Computed values

wurtzite AlN with Sr on 4.17% of the cation sites and Zr on 4.17% of the cation sites, stress-free, one quasi-random Al44Sr2Zr2N48 cell, lowest unconstrained path found for polarization reversal in 48 formula units
functional: r²SCAN+rVV10
remark: not checked against measurements
switching barrier: 77.3 meV per formula unit

zinc-blende InP (F-43m), Si on In's site next to a vacancy of P, in its lowest form at each charge
functional: HSE06
change in formation energy at a hydrostatic volume change of -1.5% (charge +1, Fermi level at the valence band top): -153 meV
change in formation energy at -2% biaxial strain in the (001) plane in the most favourable orientation (charge +1, Fermi level at the valence band top): -230 meV
change in formation energy at -1% strain under uniaxial stress along [110] in the most favourable orientation (charge +1, Fermi level at the valence band top): -84 meV
change in formation energy at +1% strain under uniaxial stress along [110] in the most favourable orientation (charge +1, Fermi level at the valence band top): 23 meV

silicon (100) surface in the 2×1 reconstruction with one fluorine atom bonded to each dimer atom, surface Si atom (bonded to 3 Si, and to I of the adsorbate; 1.5 Å below the adsorbate-free surface's top heavy atom) beside reacted SiH2I2 (split into FH2ISi (with F from the slab, with no bond to the surface) and I (on Si)), coverage 0.85 per nm²
functional: r²SCAN on r²SCAN+rVV10 geometries
remark: other products may be lower
Bader charge of Si (ground state): 0.47 e
Bader charge of Si (with the core hole, counting its charge): -0.95 e

In on Zr's site in amorphous Cu50Zr50, mean over sites
functional: r2SCAN
remark: not checked against measurements; a learned potential made the glass; only 1 site gave a value
substitution energy (against bulk In and bulk Zr): -0.34 eV

4H-SiC (P63mc) with a substitutional Be concentration of 3.0×10²¹/cm³ (6.25% of C lattice sites), periodic array of neutral dopants, site beside 4 Si (quasi-cubic), at the undoped r2SCAN lattice, site symmetry 3m, no spin-orbit coupling
functional: HSE06 on r²SCAN geometries
remark: not checked against measurements; another form is close in energy, and other methods may prefer it; the valence band edge is ill-defined
calculated mean energy of the second-lowest minority-spin impurity band in the gap (above the valence band edge): 1.08 eV
calculated bottom of the second-lowest minority-spin impurity band in the gap (above the valence band edge): 0.81 eV
calculated top of the second-lowest minority-spin impurity band in the gap (above the valence band edge): 2.72 eV
filling of the second-lowest minority-spin impurity band in the gap: 78 %
share on Be of the second-lowest minority-spin impurity band in the gap: 30 %
share on Be's neighbors of the second-lowest minority-spin impurity band in the gap: 33 %

substrate-free film of 2 cation layers cut parallel to (0001) from a wurtzite-type AlN crystal (P63mc), 2×2 cell, with 3 × (F⁻ added on the positive face and H⁺ added on the negative face) per 33 Å² cell
functional: HSE06 on r²SCAN+rVV10 geometries
remark: not checked against measurements
surface energy (mean of both faces, relative to the crystal and free HF at 0 K): -0.08 J/m²
energy relative to the bulk wurtzite (P63mc) phase and free HF at 0 K: -40.8 meV per cation

trigonal Al3Ni2 (No. 164), F at an interstitial site, having pushed one Ni off its site
functional: r2SCAN
distance from the F defect atom to the nearest Ni site of the perfect lattice: 1.16 Å

SiF2I2(ads) → SiF2I(ads) + I(ads) on hexagonal MoSi2(10-11) (Si termination)
functional: RPBE//rev-vdW-DF2
remark: not checked against measurements; the surface itself rearranges
reaction energy (each species adsorbed separately): -0.87 eV

amorphous InGaZnO4 with 6.9 OH per nm², band of the Ga-O stretch of O bonded to two Ga and In (mixed with the In-O stretch of O bonded to two Ga and In; one mode per cell) at the reacting site after the step O-GaMe2* + H2O → O-GaMe(OH)* + CH4 (earlier: GaMe3 binds at O-H and loses Me as CH4), 1.2 nm² cell
functional: r²SCAN+rVV10
remark: one small patch, and a learned potential made the glass; the product may have lower forms
mean length of the stretching bonds: 1.882 Å
Cartesian force constant between the bond's two atoms (along the bond): 10.3 eV/Å²
share of the named motion in the band: 33 %

perovskite BaZrO3 with 2 substitutional Nb_Zr and 1 V_Ba in 8 formula units, lowest arrangement found, stress-free, space group R-3m
functional: r²SCAN+rVV10
remark: not checked against measurements
mean bond length of Ba: 2.919 Å
shortest bond of Ba: 2.809 Å
effective coordination number of Ba: 11.9
largest displacement of Ba from its ideal site: 0.00 Å
mean bond length of Zr: 2.097 Å
shortest bond of Zr: 2.057 Å

monoclinic ZrO2 (P21/c), Si on Zr's site next to interstitial O, charge -2, at a 3-fold site of O, C1 symmetry, local vibrational mode: the 3rd highest of 3
functional: HSE06 at r²SCAN's lattice
remark: its lab check passed, but had no case like this; may lie within the host's longitudinal optical band
harmonic wavenumber (72-site cell, one k-point): 858 cm-1

amorphous In-Zn oxide (In:Zn = 1:3), O atom (bonded to 4 Zn; 3.23 Å from the defect) at interstitial H (charge +1; as a hydroxyl; nearest metals Zn at 2.4 Å, Zn at 2.4 Å, Zn at 2.5 Å, Zn at 2.5 Å and In at 3.0 Å)
functional: LAK on r²SCAN geometries
remark: such values missed their lab check; a learned potential made the glass; includes a lasting rearrangement of the glass
quadrupole coupling C_Q of ¹⁷O: -1.29 MHz

Sn-O bond breaking by HF(aq) in SnO2 modeled as a Sn(OH)F2-OSn(OH)3 cluster, 3 further explicit waters, etchant at 1 mol/L, a path on which the metal first binds the new group
functional: ωB97M-V/SMD//B3LYP-D4
remark: this method missed its lab check; the change with temperature is unreliable; the metal has fewer neighbors than in many solids, so may react far more easily than its film; the metal may hold too few waters; ωB97M-V's barriers on metals are below measured ones; forms with a further bridge, which can be much lower, were left out
Gibbs energy barrier at 80 °C (largest rise from the reactants or any minimum reached first): 63.7 kJ/mol
log10 of the Eyring rate per bond in s⁻¹ (80 °C, 1 mol/L of etchant): 3.4

monoclinic hafnium(IV) oxide, pair made of La on the Hf site and W on the Hf site, charge -2, spin 3/2, about C1 symmetry, nucleus: Hf with 7 O at 2.01 to 2.25 Å, 3.87 Å from the atom with the most spin
functional: HSE06
net spin on the atom (in its Voronoi cell): 0.027 electrons
net s spin on the atom (in its PAW sphere): 0.001 electrons
net p spin on the atom (in its PAW sphere): 0.001 electrons
net d spin on the atom (in its PAW sphere): 0.027 electrons

amorphous In-Ga-O with In:Ga = 1:5, H atom (of a hydroxyl; nearest O at 0.986 and 1.62 Å; its O has Ga at 1.86 Å (which has 4 O), In at 2.11 Å (6 O)) at interstitial H (charge -1; as a hydroxyl; nearest metals Ga at 2.2 Å, Ga at 2.4 Å, In at 2.7 Å, In at 3.0 Å and Ga at 3.2 Å)
functional: LAK on r²SCAN geometries
remark: such values missed their lab check, which had only other elements; a learned potential made the glass; metals trap two of the electrons, and in HSE06 such forms are almost never as stable as charge +1; includes a lasting rearrangement of the glass
quadrupole coupling C_Q of ²H: 0.221 MHz
field-gradient asymmetry η: 0.05

a single Sn adatom on monolayer 1T-PtS2
functional: transition-state theory on PBEsol with r²SCAN+rVV10's prefactor
remark: the same calculation in r2SCAN+rVV10 missed its lab check on barriers; only a scale, as the barrier is under 3 kT
rate per path of hopping in the easiest direction (25 °C): 2.4e+11 s⁻¹
rate per path of hopping in the easiest direction (100 °C): 4e+11 s⁻¹
rate per path of hopping in the easiest direction (250 °C): 7.1e+11 s⁻¹
rate per path of hopping in the easiest direction (400 °C): 9.9e+11 s⁻¹

reaction Al(CH3)2(Cp)* → Al(CH3)(Cp)* + CH3* on Al/Cu-terminated θ-CuAl2(101)
functional: rev-vdW-DF2
remark: this method missed its lab check
activation barrier from the adsorbed reactant: 0.19 eV
energy of the transition state relative to the gas-phase reactant: -1.04 eV

4H-SiC (P63mc), Be on Si's site next to S on C's site, 4H polytype, charge +1, spin 1/2, on the hexagonal site of Si and the quasi-cubic site of C, about C1 symmetry
functional: PBEsol on HSE06 geometries
net spin on all the Be atoms: 0.04 electrons
net spin on all the C atoms: 0.86 electrons
net spin on all the S atoms: 0.02 electrons
net spin on all the Si atoms: 0.08 electrons

amorphous indium gallium zinc oxide with an atomic ratio of In:Ga:Zn = 2:3:1, O atom (neighbours Ga at 1.84 Å (which has 4 O), Ga at 2.06 Å (5 O), In at 2.38 Å (6 O), In at 2.45 Å (6 O); 2.3 Å from the defect) at an O vacancy with one H 5.5 Å away (charge +1; as H on metal; the missing O was bonded to 1 In and 2 Ga; the metals nearest to the vacant site are Ga at 1.8 Å, Ga at 2.1 Å, In at 2.3 Å, Ga at 2.8 Å and Ga at 3.3 Å)
functional: r2SCAN
remark: such values missed their lab check; a learned potential made the glass
quadrupole coupling C_Q of ¹⁷O: -3.46 MHz
field-gradient asymmetry η: 0.35

aqueous HF + H3O⁺ etch step on an oxidized Zr nitride surface (cluster Zr(OH)3-NHZr(OH)3, Zr-N bond broken), 3 further explicit waters, etchant at 1 mol/L, its parts already together, a path on which the metal first binds the new group
functional: ωB97M-V/C-PCM//B3LYP-D4
remark: this method missed its lab check; the metal has fewer neighbors than in many solids, so may react far more easily than its film; the metal may hold too few waters; ωB97M-V's barriers on metals are below measured ones; forms with a further bridge, which can be much lower, were left out
Gibbs energy barrier at 25 °C (largest rise from the reactants or any minimum reached first): 57.4 kJ/mol
log10 of the Eyring rate per bond in s⁻¹ (25 °C, 1 mol/L of preassociated etchant): 2.7

amorphous indium gallium zinc oxide with an atomic ratio of In:Ga:Zn = 3:2:1, In atom (bonded to 5 O; to 6 O without the defect; 2.49 Å from the defect) at an O vacancy holding one H (charge +1; as H on metal; the missing O was bonded to 2 In and 2 Ga; nearest metals Ga at 1.8 Å, Ga at 2.1 Å, In at 2.5 Å, In at 2.6 Å and In at 3.6 Å)
functional: r2SCAN
remark: such values missed their lab check, which had only other elements; a learned potential made the glass
quadrupole coupling C_Q of ¹¹⁵In: -237 MHz
field-gradient asymmetry η: 0.56

rock-salt AlN co-doped with 12.5 at.% Mg and 12.5 at.% Zr (cation basis), stress-free, one quasi-random Al36Mg6Zr6N48 cell
functional: r²SCAN+rVV10
remark: this method missed its lab check
energy relative to the wurtzite phase: 233.3 meV per formula unit

amorphous In-Ga oxide (In:Ga = 2:1), Ga atom (neighbours O at 1.83, 1.87, 1.88 and 1.88 Å; nearest metal In at 3.07 Å; 2.28 Å from the defect) at an O vacancy (charge +2; the missing O was bonded to 2 In and 2 Ga; nearest metals Ga at 2.3 Å, Ga at 2.3 Å, In at 2.4 Å, In at 2.4 Å and In at 3.6 Å)
functional: r²SCAN ΔSCF
remark: not checked against measurements; a learned potential made the glass; without the cell's charged background, about 0.2 eV higher per unit of positive charge
core-level Ga 2p binding-energy shift (relative to its element's mean in the defect-free film): 0.54 eV

MoO2Cl2 adsorbed on the Si-terminated Mo3Si(110) surface precovered with 8.9 Si atoms/nm², 1.35 nm² cell
functional: rev-vdW-DF2
remark: this method missed its lab check on clean surfaces; an adsorbed state may be short-lived
adsorption energy (negative if bound): -2.54 eV

Ru45Mo30N25 (amorphous), melt-quenched, atoms at rest
functional: PBEsol + Kubo-Greenwood
remark: the same calculation in r2SCAN missed its lab check on glasses; a learned potential made the glass
residual resistivity: 141 μΩ cm

atomic H adsorbed on Si-terminated C54-TiSi2(111) precovered with 10.3 CH3 per nm², 1.36 nm² cell
functional: rev-vdW-DF2
remark: the surface itself rearranges; the layer rearranges into a lower form than its reference; the layer has a lower arrangement that the search missed; may include a further rebuilding of the surface
shortest bond from adsorbate H to surface Si: 1.60 Å
shortest bond from adsorbate H to surface Ti: 1.89 Å

nitrogen-vacancy–fluorine complex near the interface of Si3N4-capped polar GaN, 1.4 Å into the GaN from interface 1, the Ga face, (0001), of GaN against Si3N4
functional: HSE06
remark: one site in one model; a lower state of another sort isn't counted; not checked against measurements
binding energy (positive if bound) relative to interstitial F 4.9 Å into the GaN (Fermi level at the CBM of GaN): 2.43 eV

TiN(001)/monoclinic ZrO2(010)/TiN(001) capacitor with excess oxygen (5.5 atoms/nm²), O atom (bonded to 2 Ti at 1.94 to 2.07 Å and 1 Zr at 2.01 Å; 2.7 Å from the defect's centre; 1.7 Å into the monoclinic ZrO2(010) from the electrode's outer plane) at F on O's site (2.0 Å into the monoclinic ZrO2(010) from the electrode's outer plane) in a stack
functional: PBEsol ΔSCF on r²SCAN geometries
remark: atoms' shifts narrowly missed their lab check; one small model of the interface; the shift's zero is unsure by a few tenths of an eV
core-level O 1s binding-energy shift (relative to the mean line 3 to 5.5 Å from the metal in the monoclinic ZrO2(010) without the defect): -0.62 eV
initial-state part of the O 1s shift (relative to the mean line 3 to 5.5 Å from the metal in the monoclinic ZrO2(010) without the defect): 0.00 eV
final-state (screening) part of the O 1s shift (relative to the mean line 3 to 5.5 Å from the metal in the monoclinic ZrO2(010) without the defect): -0.62 eV

a C dangling bond (backed by three Si) near the interface of SiO2 on the polar faces of 4H-SiC, 0.8 Å into the 4H-SiC from interface 2, the C face, (000-1), of 4H-SiC against SiO2, total charge +1, reaction: C-H → bare C + H on a nearby anion
functional: HISS
remark: one path at one site in one model; the products have a lower arrangement; the same calculation in HSE06 missed its lab check
energy of the final state relative to the neutral passivated site alone and a hole at the valence edge of 4H-SiC: 1.43 eV

calcium and titanium co-doped AlN, hexagonal BN-like polymorph with planarity enforced, 8.33% and 8.33% of cation sites respectively, clamped to the wurtzite phase's (0001) plane at -3% biaxial strain, one quasi-random Al40Ca4Ti4N48 cell
functional: r²SCAN+rVV10
effective coordination number of N: 3.1
mean bond length of N: 1.789 Å

the aqueous reaction S(O)2(OH)(OOH) + SiH2(OH)(GeH3) → H2SO4 + SiH2(OH)(OGeH3), undissociated molecules at 1 mol/L in pure water, no explicit solvent
functional: PBE0-D3(BJ)/SMD//B3LYP-D4
remark: checked against only a few measurements
Gibbs energy of reaction at 25 °C: -461.8 kJ/mol

reactant complex for gas-phase oxidative addition of CH3OH to RhCl(PF3) to give RhH(CH3O)Cl(PF3), triplet
functional: ωB97X-D3(BJ)
entropy at 298 K and 1 bar relative to the separated reactants: -136.3 J/(mol K)
total Hirshfeld charge on the first reactant's atoms: -0.10 e
net spin population on the first reactant's atoms: 1.93